Calculated properties

Within rev-vdW-DF2//r2SCAN+rVV10, aniline adsorbed on β-Si3N4(0001) with 6.0 OH and 6.0 NH per nm² (coverage 0.67 per nm², intact) (remark: not checked against measurements; the surface is metastable, as it has a lower form) is found to have an adsorption energy (negative if bound) of -0.69 eV.
Within HSE06-D3(BJ)//r2SCAN+rVV10, the reaction H* + H* → H2(g) (recombinative desorption) at neighbouring atoms of two dimers in one row (Ge-H and Ge-H) on Ge-terminated Si(001)-(2×1), clean apart from the reaction site, with Ge as the top atomic layer (2.36 nm² cell) (remark: r2SCAN+rVV10 missed its lab check on barriers; a state with two lone dangling bonds may have a lower, spin-polarized form) is found to have an activation barrier (from the start of the path) of 1.57 eV and a reverse barrier (from the adsorbed products) of 0.70 eV.